Task: estimate the hybrid DFT (HSE06) result for Bi4Cu2Mg2Ba3 (space group P-3m1, no. 164).
Answer: calculated minimum direct band gap 0.479 eV and direction-averaged hole mass m_h (harmonic mean) 0.072 mₑ

Q: What does HSE06+D3 give for C20H14N2 (space group P-1)?
A: The calculated minimum direct band gap is 3.007 eV and the direction-averaged hole mass m_h (harmonic mean) is 3.044 mₑ.

Q: What does hybrid DFT (HSE06) give for ordered Hg0.4Mg0.6S0.8Se0.2 (space group R3m, no. 160) (+1.5% shear strain between [11-20] and [0001])?
A: The calculated minimum direct band gap is 1.508 eV.

Q: What does hybrid DFT (HSE06) give for ordered Cs1.5Rb0.5Se (space group P-4m2, no. 115)?
A: The calculated minimum direct band gap is 2.603 eV and the direction-averaged hole mass m_h (harmonic mean) is 2.043 mₑ.